Calculated properties

Crystal & Space group & Case & Method & Result \\
\hline
Ag1 Rb1 Se4 & P2₁2₁2₁, #19 & Cl-for-Se substitution, 4a (0.19, 0.86, 0.1), allowed μ_i giving the lowest defect ΔH_f & r2SCAN+rVV10 with HSE06 band edges & ΔE_f(q = +1) with the Fermi energy at the VBM 0.78 eV; ΔE_f(q = 0) with the Fermi energy at the VBM 1.40 eV; ΔE_f(q = -1) with the Fermi energy at the VBM 2.34 eV \\
Cd1 Cl8 Na6 & Fm3̄m, #225 & H interstitial & DD-RSH-CAM & (+1/-1) transition level above the valence band 5.31 eV; (+1/-1) transition level below the conduction band 2.79 eV \\